Computed values

r2SCAN0 run on orthorhombic BiMg2VO6 (Pnma) finished: calculated band gap Eg = 5.72 eV
revPBE+D3 run on Eu (Im-3m) finished: lattice constant a = 4.283 Å